Computed values

Within DFT (r2SCAN), NiPd3S4 [P42/m] is found to have a bulk modulus B of 125 GPa.